compound	space group	system	functional	remark	result
MgAg2SnTe4	I-4	-	BEEF-vdW	doubtful	theoretical widest band gap in the vicinity of the Fermi level 0.587 eV
ordered Ga0.5Al0.5As (100) surface	#44	d_slab = 3.7 Å	r2SCAN meta-GGA	-	specific surface energy 0.22 J/m²
VP2O7	#4	point defect Cr_V, substituted fraction x = 1/4	HSEsol	doubtful	theoretical widest band gap in the vicinity of the Fermi level 1.882 eV
Zr3Zn2O	P4132	-	DFT-LDA	-	theoretical energy gap 0.00 eV
chromium palladium antimonide (Cr2Pd9Sb)	#123	point defect V_Cr^×, simulation box of 24 atoms	r2SCAN meta-GGA	-	density of electronic states g(E) within roughly 0.4 eV on either side of the Fermi level 0.953 states/eV per atom; spin polarization near EF 35.18 %; net magnetic moment of the simulation cell (spin only) 8.606 μB; maximum atom-resolved spin moment 3.462 μB
WMo3Se6Te2	#44	point defect O_i^×, 24-atom simulation cell, with respect to the elemental phases	HSE06 hybrid DFT	doubtful: it includes the strain energy of another functional's geometry	ΔEf 1.33 eV
strontium palladium phosphide (SrPdP)	#198	(001) surface plane, d_slab = 12.7 Å	r2SCAN meta-GGA	-	theoretical energy gap 0.00 eV
Mg-Hf-Ti compound Mg2Hf2Ti	#139	-	DFT-LDA	-	density of electronic states g(E) within roughly 0.2 eV on either side of the Fermi level 0.720 states/eV per atom
copper phosphide (Cu8P)	#139	(100) surface plane, d_slab = 15.1 Å	DFT (PBEsol)	-	density of electronic states g(E) within roughly 0.2 eV on either side of the Fermi level 0.353 states/eV per atom
ordered Sc4Se1.5S1.5	#12	-	MACE-MPA-0 (machine-learned potential)	-	bulk modulus B 73 GPa
barium gold germanide (Ba2Au6Ge3)	#189	(10-10) surface plane, d_slab = 13.6 Å	r2SCAN meta-GGA	-	specific surface energy 0.52 J/m²
ordered In0.75Ga0.25As	#221	-	MACE-MPA-0 (machine-learned potential)	doubtful: the cell and its end members may not have kept one structure	excess enthalpy over a mechanical mixture of Fm-3m InAs and Fm-3m GaAs 32.12 meV atom⁻¹